Calculated properties

Compound & Case & Method & ¹³C hyperfine tensor eigenvalue with the smallest absolute value [MHz] & ¹³C hyperfine tensor eigenvalue with the second-largest absolute value [MHz] & ¹³C hyperfine principal value A_zz (largest in magnitude) [MHz] & Core spin-polarisation contribution to the ¹³C Fermi contact term [MHz] \\
\hline
cubic diamond (C) & substitutional Zn atom, charge -1, spin 1/2, about C3v symmetry, nucleus: C with 4 C at 1.53 to 1.55 Å, 5.28 Å from the atom with the most spin, mean of 3 alike & hybrid DFT (HSE06) & 5.63 & 5.76 & 9.31 & -1.00 \\